First-principles data

CH4 adsorbed on amorphous SiO2 (OSiMe3: 2.1 nm⁻², OH: 2.1 nm⁻²), associative (non-dissociative) adsorption at 0.69 nm⁻²
functional: HSE06-D3//r2SCAN+rVV10
remark: not checked against measurements; one small patch, and a learned potential made the glass; the surface is metastable, as it has a lower form
adsorption energy (negative if bound): -0.21 eV